Computed values

## trigonal Al2MgSi2 (P-3m1)
r2SCAN meta-GGA results
TD-DFT optical penetration depth δp at λ = 30.4 nm: 486.4 nm
TD-DFT optical penetration depth δp at λ = 58.4 nm: 193.1 nm
TDDFT reflectance at 30.4 nm: 0.09 %
TDDFT reflectance at 58.4 nm: 2.8 %

## rhombohedral IrMgO6Sr3 (R-3c)
r2SCAN meta-GGA results
TD-DFT optical penetration depth δp at λ = 30.4 nm: 16.7 nm
TD-DFT optical penetration depth δp at λ = 58.4 nm: 8.4 nm
TDDFT reflectance at 30.4 nm: 2.16 %
TDDFT reflectance at 58.4 nm: 6.6 %

## RuOsB4 (P-6m2)
r2SCAN meta-GGA results
TD-DFT optical penetration depth δp at λ = 30.4 nm: 27.4 nm
TD-DFT optical penetration depth δp at λ = 58.4 nm: 5.3 nm
TDDFT reflectance at 30.4 nm: 1.48 %
TDDFT reflectance at 58.4 nm: 42.9 %

## orthorhombic AcAlLi2S4 (Ama2)
r2SCAN meta-GGA results
TD-DFT optical penetration depth δp at λ = 30.4 nm: 191.4 nm
TD-DFT optical penetration depth δp at λ = 58.4 nm: 13.5 nm
TDDFT reflectance at 30.4 nm: 0.25 %
TDDFT reflectance at 58.4 nm: 7 %